{"compound": "C", "space_group": "Fd-3m", "system": "W on C's site", "method": "G0W0 from r²SCAN + r²SCAN relaxation energies", "remark": "spin-orbit coupling matters here, and is left out; less sure for a partly filled d or f shell; an unsure finite-size correction; the host's gap may be too narrow; not converged with the cell's size; not checked against measurements", "charge-state transition level (+2/+1) referenced to the VBM [eV]": 0.59}
{"compound": "regular Hf-O bond near the interface of HfO2/nitrided SiO2 on Si(001)", "system": "1.1 Å into the amorphous SiO2 from interface 2, the first interface of SiO2 with HfO2, total charge 0, reaction: Hf-O + H2 → Hf-H + H-O", "method": "HISS", "remark": "one path at one site in one model; the bonds that change differ from those named; an end point may not be fully relaxed; not checked against measurements", "energy of the reaction-path starting point relative to the neutral site and H2 at infinite separation [eV]": 0.10, "energy at the top of the minimum-energy path relative to the unreacted neutral site and isolated H2 [eV]": 2.53, "FS energy referenced to the separated reactants, neutral site and gas-phase H2 [eV]": 1.69}
{"compound": "gaseous Mo(CF3)Cl5", "system": "name: pentachloro(trifluoromethyl)molybdenum", "method": "ωB97M-V//ωB97X-D3(BJ)", "remark": "not checked against measurements; far from the other functionals", "electron affinity (adiabatic) [eV]": 4.81, "anion vertical detachment energy [eV]": 4.98}
{"compound": "gas-phase cleavage of RhF(CO)2⁺ into RhF(CO) and CO with charge retention on CO", "method": "ωB97M-V//ωB97X-D3(BJ)", "remark": "not checked against measurements; a ground state's spin is unsure", "E_diss at 0 K [eV]": 6.60}